a-Si:H (10% H, H12Si108 cell), one Ne atom, site: one cell's bottleneck, ring: 16 Si, center to nearest atom of undisturbed glass: 1.38 Å, shortest contact: Ne–H 2.00 Å; rev-vdW-DF2 on r2SCAN+rVV10 geometries (remark: not checked against measurements; a learned potential made the glass); permeation energy barrier ΔE_perm (top of the easiest pathway through the glass, with the free gas as zero) 1.00 eV; diffusion activation energy E_D (maximum along the most favourable pathway through the glass, measured from the most stable site) 0.97 eV
a-InGaZnO4 (cooling rate 270 K/ps), Zn atom (bonded to 4 O; 3.25 Å from the defect) at an O vacancy (charge +2; the missing O was bonded to 3 In and 1 Zn; nearest metals In at 1.8 Å, Zn at 2.2 Å, In at 2.4 Å, In at 2.6 Å and Zn at 3.3 Å); r2SCAN (remark: not checked against measurements; a learned potential made the glass; includes a lasting rearrangement of the glass; without the cell's charged background, about 0.2 eV higher per unit of positive charge; with the core hole its sign may differ); initial-state zinc 1s core-electron binding energy minus its mean value in the film without defects 0.14 eV; initial-state contribution to the Zn 1s binding energy shift, referenced to the same atom with no defect present 0.41 eV
dissociation of adsorbed CH3C(CH3)NC(CH3)(O)O into adsorbed CH3C(CH3)NC(CH3)O and O on Cu(111); optB88-vdW//rev-vdW-DF2 (remark: the same calculation in rev-vdW-DF2 missed its lab check); transition-state energy relative to the adsorbed reactant 0.26 eV
freestanding (11-20)-oriented film of wurtzite ZnO (P63mc, 10 cation layers thick), NH3 uptake: 1 per 29 Å² per face; r2SCAN+rVV10 (remark: not checked against measurements); polar displacement at the film center normalized to the bulk value (along the bulk polar direction) 100 %; magnitude of the in-plane cation–anion polar displacement at the film center 0.624 Å; magnitude of the cation off-centring relative to the anions, perpendicular to the surface, at the centre of the film 0.000 Å
a-SiO2 with 4.1 F atoms/nm², etch step (*O)2SiF2 + HF(g) + NH3(g) → (*O)SiF3 + *OH + NH3(g) (HF breaking the Si-O back bond, with NH3 as the proton's relay), Si site with initial bond lengths Si-F 1.56, 1.58 Å and Si-O 1.60, 1.61 Å, breaking the 1.61 Å bond, 1.45 nm² cell; HSE06-D3(BJ)//r2SCAN+rVV10 (remark: r2SCAN+rVV10 missed its lab check on barriers; a barrierless path may exist; a higher saddle may lie on the way; one patch of a glass that a learned potential made; one site of one small amorphous model; the saddle covers only a later part of the step; the saddle covers only part of the step; the surface is metastable, as it has a lower form); transition-state energy relative to the adsorbed products 0.10 eV
inward diffusion of O at the ferromagnetic Co(0001) surface, 2.1 O atoms/nm², from its most stable site on the surface to that up to 2.15 Å deep; BEEF-vdW + harmonic transition-state theory on rescaled rev-vdW-DF2 geometries and vibrations; log₁₀ rate constant (s⁻¹) at 200 °C -14.5; log₁₀ rate constant (s⁻¹) at 300 °C -9.8; log₁₀ rate constant (s⁻¹) at 400 °C -6.4
hydrogen-covered silicon (110), band of the bend of GeH bonded to three Si (2 modes per cell) at the reacting site before the step H* + H* → H2(g) (at two bonded surface atoms (Si-H and Ge-H)), 1.3 nm² surface cell; r2SCAN+rVV10; minimum harmonic wavenumber among the band's modes 576 cm⁻¹; ω_harm (highest mode of the band) 582 cm⁻¹
Mo substituting for one W atom at a depth of 5.1 Å in Si-terminated tetragonal WSi2(112); BEEF-vdW on rescaled rev-vdW-DF2 geometries (remark: the same calculation in rev-vdW-DF2 missed its lab check on pure metals); E_sub (Mo replacing W, solid Mo and W as references) -0.49 eV
bare ruthenium(0001), reaction RuO4 → RuO3* + O* at a full inhibitor layer of N,N-dimethylaniline (bound by PhNMe2 → C8H10N* + ½ H2; 1.9 per nm²), less one molecule per cell,, surface cell area 1.57 nm²; r2SCAN+rVV10 (remark: an unconfirmed saddle); shorter of the two reacting Ru-O distances at the TS 2.04 Å; larger reactive Ru-O separation at the transition state 2.38 Å
atomic P adsorbed on Si-terminated hexagonal MoSi2(10-11); RPBE//rev-vdW-DF2 (remark: the same calculation in rev-vdW-DF2 missed its lab check); formation energy referenced to gas-phase PH3 and H2 -0.94 eV
Si(001)-(2×1):Cl at an in-plane strain of +1.5%, reaction Sn (second layer) + Si (top layer) → Sn (top layer) + Si (second layer) (direct exchange between the top two layers; the two bonded atoms swap places directly, with no adatom or vacancy to help), 2.44 nm² supercell; RPBE//r2SCAN+rVV10 (remark: not checked against measurements); reaction energy ΔE -0.02 eV
Al(Me-amd) adsorbed on Al/Co-terminated CoAl(110), Me-amd: N,N'-dimethylacetamidinate; rev-vdW-DF2; d_min(Al–Co), adsorbate Al to surface Co 2.40 Å; shortest bond from adsorbate Al to surface Al 2.80 Å; intramolecular Al–N bond length of the adsorbed species 1.94 Å; longest C–N bond in the adsorbed species 1.45 Å; intramolecular Al–C bond length of the adsorbed species 2.36 Å; r(C–C) within the adsorbate 1.50 Å
hydroxylated α-Al2O3(0001), with 15.3 bridging OH per nm², band of the Si-Cl stretch of Cl bonded to Si (mixed with the motion of the slab's own bonds; one mode per cell) at the reacting site after the step O-H* + SiH2Cl2 → O-SiH2Cl* + HCl, 1.4 nm² cell; r2SCAN+rVV10 (remark: the product may have lower forms; less sure, as it couples to atoms that were held); band composition (share of the assigned motion) 43 %
BH2 on (CH3)3CN-precovered Mo(110) (2.9 (CH3)3CN/nm²), supercell area of 1.75 nm²; optB88-vdW//rev-vdW-DF2 (remark: the same calculation in rev-vdW-DF2 missed its lab check on clean surfaces); formation energy referenced to gas-phase BH3 and H2 -2.20 eV
rutile-structured TiO2 with 2 lanthanum substituted for titanium and 1 missing oxygen atom per 8 formula units, film orientation: (001), biaxial strain: -2%, space group: P1, configuration: lowest in energy found; r2SCAN+rVV10 (remark: not checked against measurements; the rutile cell is partly reconstructed); elastic strain energy relative to the stress-free state 16.5 meV per formula unit; mean in-plane stress (positive for tension) -3.6 GPa
Ag at the Σ5 (210)[001] symmetric tilt grain boundary in fcc Ir, one solute atom per 0.83 nm²; RPBE (remark: the same calculation in r2SCAN missed its lab check); E_seg at the most favorable segregation site, relative to a substitutional site in bulk Ir (negative if bound) -1.02 eV
F + Se system (two neutral atoms in free space), lab energies for Se on stationary F, classical scattering off the repulsive wall of the lowest electronic state found; scalar-relativistic r2SCAN (remark: not checked against measurements); S_n at 516 eV 415 eV Å²; S_n at 1547 eV 766 eV Å²; S_n at 5157 eV 1210 eV Å²; S_n at 15470 eV 1640 eV Å²
the 180° domain wall on (100) in polar orthorhombic (Pca21) Hf0.5Zr0.5O2, with the tetragonal pattern reversed and the polar layers in register, cations ordered in planes that alternate along c, at -3% biaxial strain across the polar axis; r2SCAN+rVV10 (remark: not checked against measurements); domain wall formation energy per unit area 103.4 mJ/m²; DW motion barrier, whole wall one step, O crossing the cation plane 59.3 mJ/m²; polarization jump across the wall, with O passing through the cation plane 130.0 μC/cm²; interfacial expansion normal to the DW -6 pm
the gas-phase dissociative ionization e⁻ + TiF3(NH2) → TiF3⁺ + NH2 + 2 e⁻; PBE0-D3(BJ)//ωB97X-D3(BJ) (remark: not checked against measurements); 0 K thermochemical threshold energy 12.82 eV
unsupported 8-cation-layer Hf0.5Zr0.5O2 (110) slab cleaved from the monoclinic P21/c phase, alternating planes of hafnium and zirconium, uptake of 4 H2O per 38 Å² cell on each face; PBEsol on r2SCAN+rVV10 geometries (remark: not checked against measurements; some molecules are loosely bound and turn easily; sensitive to the arrangement of H); magnitude of the vacuum-level offset between the two faces 0.11 eV
cubic aluminum (No. 225), B interstitial defect (B_i); r2SCAN (remark: not checked against measurements); relative formation energy of B (most stable site = 0) 0.00 eV
zincblende SiGe, Si-site Pd (Pd_Si), ordered compound, not a random alloy, M_tot(q = +1) = 1 μB, M_tot(q = 0) = 0 μB; HISS (remark: the same atoms are lower as another defect; the spin is unsure; a lower electronic state was found; the carrier changes its orbital on the way; such barriers missed their lab check, and real ones can be far lower); Marcus barrier for hole capture in charge state 0 0.03 eV
methyl-terminated OSG (SiCOH) with Me/Si = 1.0 (Si22C22O33H66 cell), one CO2 molecule, transition-state structure in one cell's limiting constriction, whose centre lies 1.13 Å from the nearest atom of the undistorted network, shortest contact 2.30 Å from guest O to host H; r2SCAN+rVV10 (remark: the glass is a bond-switching model); net charge of the molecule from Bader analysis -0.05 e; longest molecular bond length 1.167 Å; largest single-atom displacement of the glass network 1.81 Å; strain energy of the glass network 0.50 eV
amorphous In-Ga-Zn-O (In:Ga:Zn = 5:1:6), O atom (bonded to 1 Ga and 2 Zn; to 1 In, 1 Ga and 1 Zn without the defect; 3.59 Å from the defect) at interstitial H (charge -1; as a hydroxyl; nearest metals In at 2.6 Å, Zn at 2.6 Å, In at 2.7 Å, Zn at 2.7 Å and In at 2.8 Å); LAK on r2SCAN geometries (remark: such values missed their lab check; a learned potential made the glass; the structure isn't a minimum in HSE06; it may ionize in a larger cell; metals trap two of the electrons, and in HSE06 such forms are almost never as stable as charge +1); ¹⁷O QCC (C_Q) 3.78 MHz
gas-phase dissociation SeH(iPr)⁺ → SeH⁺ + iPr; ωB97M-V//ωB97X-D3(BJ) (remark: not checked against measurements); energy of dissociation at 0 K 3.69 eV
atomic N adsorbed on hydroxylated monoclinic HfO2(-111), with 2.3 terminal OH, 2.3 bridging OH and 2.3 H2O per nm², coverage 0.76 per nm², reacted: NOH2 (with H2O from the surface, on Hf); rev-vdW-DF2//r2SCAN+rVV10 (remark: not checked against measurements; other products may be lower); reactive adsorption energy E_ads vs. gas-phase adsorbate (more negative = stronger binding) -2.28 eV
AlN(10-10), with one F on each top Al and one H on each top N, recoil ejection of NH from the surface, COM kick to NH along the outward normal, 3 N-Al bonds to slab, group's N at depth 1.60 Å from topmost atom, A_cell = 0.93 nm², T = 0 K; r2SCAN (remark: on a coarse k-mesh that may miss the band edges); computed energy gap of the slab prior to the recoil event 5.30 eV
the reaction Ti(CH3NCH2)(N(CH3)2)* → Ti(N(CH3)2)* + CH3NCH2* on N/Ti-terminated TiN(100); RPBE//rev-vdW-DF2 (remark: this method puts whole depositions too far uphill); ΔE_rxn (species adsorbed separately) 2.02 eV
Si4O5N2 on Si(001), Si atom (bonded to 4 O at 1.62 to 1.63 Å; 1.8 Å from the defect's centre; 4.2 Å into the amorphous Si4O5N2 from the interface) at an N vacancy (charge -1; 3.0 Å into the amorphous Si4O5N2 from the interface) in a stack; r2SCAN ΔSCF on HSE06 geometries (remark: atoms' shifts narrowly missed their lab check; one small model of the interface; atoms move off their sites; the frozen core made Si's shifts 12% too large in test molecules; includes this model's interface dipole); Si 2p XPS chemical shift from the mean binding energy inside the defect-free silicon 3.44 eV
decomposition of adsorbed CHNH to adsorbed CH and adsorbed NH on Co/Si-terminated CoSi(100); harmonic transition-state theory on r2SCAN+rVV10//rev-vdW-DF2 (remark: the same calculation in rev-vdW-DF2 missed its lab check on barriers; the energy of spin polarization is rev-vdW-DF2's; the slab's lower magnetic state isn't used); log10 k_fwd (s⁻¹) at 200 °C 0.2; log10 k_fwd (s⁻¹) at 300 °C 2.4; log10 k_fwd (s⁻¹) at 400 °C 4.0; log10 k_b (s⁻¹ per site, unit coverages) at 300 °C 1.0
amorphous In-Ga-Zn oxide (In:Ga:Zn = 5:1:3), O atom (bonded to 2 In and 2 Zn; 3.13 Å from the defect) at an O vacancy holding one H (charge -1; as H on metal; the missing O was bonded to 1 Ga and 2 Zn; nearest metals Zn at 2.0 Å, Zn at 2.0 Å, Ga at 2.1 Å, In at 2.6 Å and Ga at 3.3 Å); LAK on r2SCAN geometries (remark: such values missed their lab check; a learned potential made the glass; metals trap two of the electrons, and in HSE06 such forms are almost never as stable as charge +1; the sign means little, as η is near 1); ¹⁷O QCC (C_Q) -3.49 MHz
amorphous InZnO_x (In/Zn = 1/2), In atom (bonded to 6 O; 3.49 Å from the defect) at interstitial H (charge -1; as a hydroxyl; nearest metals Zn at 2.5 Å, Zn at 2.5 Å, Zn at 2.6 Å, Zn at 2.6 Å and In at 2.7 Å); r2SCAN (remark: such values missed their lab check, which had only other elements; a learned potential made the glass; it may ionize in a larger cell; metals trap two of the electrons, and in HSE06 such forms are almost never as stable as charge +1); QCC C_Q for In-115 285 MHz; η_Q 0.62